DFT results

Crystal & Symmetry & Theory & Remark & Slope of ln(magnetic moment) vs. ln(volume) & B [GPa] \\
\hline
BaAg2VS4 & I222 & r2SCAN & - & -0.58 & 39.0 \\
MAB phase Mn2AlB2 & Cmmm & r2SCAN & - & 2.31 & 130 \\
MgFeB4 & Cmmm & r2SCAN & - & 1.98 & 204 \\
orthorhombic ZnMnTiS4 & Imma & r2SCAN & - & 0.35 & 79.3 \\
monoclinic VTeSe & C2/m & r²SCAN+rVV10 & - & 0.39 & 30.0 \\
tetragonal MnPdZn2 & I4/mmm & r2SCAN & - & 0.40 & 124 \\
orthorhombic Mn3Pd3Au2 & Cmmm & r2SCAN & - & 0.30 & 143 \\
hexagonal Tb3Co11B4 & P6/mmm & r2SCAN & 4f moments left out & 1.28 & 181 \\
tetragonal Ta4FeSi & P4/mcc & r2SCAN & - & 2.36 & 219 \\
Sr2PtRuO6 & C2/m & r2SCAN & - & 0.65 & 124 \\
tetragonal Mn2CoInN & P4/mmm & r2SCAN & - & 0.92 & 124 \\
Cs4KHg3F12 & Im-3m & r2SCAN & - & 0.12 & 44.0 \\